Calculated properties

At the SCAN level, orthorhombic Li2Lu3NaRh3Sb3 (Imm2, no. 44) (remark: doubtful: it includes the strain energy of another functional's geometry) shows an enthalpy of mixing ΔH_mix from the F-43m end members LiLuRhSb and NaLuRhSb of 4.401 meV/atom.